- Au/Al(111) (single adatom, 3% biaxial tensile strain): transition-state theory on PBEsol with r²SCAN+rVV10's prefactor (remark: not checked against measurements; only a scale, as the barrier is under 3 kT) rate per path of hopping in the easiest direction (25 °C) 1.3e+11 s⁻¹, rate per path of hopping in the easiest direction (100 °C) 2.2e+11 s⁻¹, rate per path of hopping in the easiest direction (250 °C) 3.8e+11 s⁻¹, rate per path of hopping in the easiest direction (400 °C) 5.2e+11 s⁻¹